DFT results

adsorbed BH₃ → adsorbed BH₂ + adsorbed H on Rh(111) bearing 2.5 Me-amd ligands per nm² (1.57 nm² cell, Me-amd: N,N'-dimethylacetamidinate) was studied in harmonic transition-state theory on rev-vdW-DF2 (remark: this method missed its lab check on clean surfaces' barriers), where its log10 of the forward rate constant in s⁻¹ (200 °C) equals 12.6, its log10 of the forward rate constant in s⁻¹ (300 °C) equals 12.8, its log10 of the forward rate constant in s⁻¹ (400 °C) equals 12.9 and its log10 of the backward rate constant in s⁻¹ (300 °C, per site at unit coverages) equals 10.8. Within r2SCAN meta-GGA, Ba/Mo co-substituted Pca2₁ HfO₂ (Ba on 3.12% of cation sites, Mo on 3.12% of cation sites) (zero stress, single Hf₃₀BaMoO₆₄ SQS, homogeneous polarization switching via Pbcm, O ions crossing the cation planes) (remark: the same calculation in r2SCAN+rVV10 missed its lab check; real films switch at far lower fields) is found to have an intrinsic coercive field from the path's steepest slope (forward) of 18.1 MV/cm and an intrinsic coercive field from the path's steepest slope (backward) of 19.4 MV/cm.